DFT results

Crystal; Space group; Method; Result
rhombohedral La2NiMnO6; -; r²SCAN+U; "avg. Bader charge (La) 2.16 e; avg. Bader charge (Ni) 1.35 e; avg. Bader charge (Mn) 1.97 e; avg. Bader charge (O) -1.27 e"
Y2CuN; Cmcm; r²SCAN; "avg. Bader charge (Y) 1.65 e; avg. Bader charge (Cu) -1.30 e; avg. Bader charge (N) -2.01 e"
Rb3Ba2UO6; C2/m; r²SCAN+U; "avg. Bader charge (Rb) 0.81 e; avg. Bader charge (Ba) 1.52 e; avg. Bader charge (U) 2.72 e; avg. Bader charge (O) -1.36 e"
FeRh4Zn3; Pmmm; r²SCAN; "avg. Bader charge (Fe) 0.75 e; avg. Bader charge (Rh) -0.52 e; avg. Bader charge (Zn) 0.45 e"
AgV4Se8; C2/m; r²SCAN; "avg. Bader charge (Ag) 0.43 e; avg. Bader charge (V) 1.40 e; avg. Bader charge (Se) -0.75 e"
α-CdP2; -; r²SCAN; "avg. Bader charge (Cd) 0.64 e; avg. Bader charge (P) -0.32 e"
Ca2YSc; P4mm; r²SCAN; avg. Bader charge (Ca) 0.95 e
LaCm3O4Br4; Amm2; r²SCAN+rVV10; "avg. Bader charge (La) 2.09 e; Bader partial charge averaged over Cm sites 2.05 e; avg. Bader charge (O) -1.33 e; avg. Bader charge (Br) -0.73 e"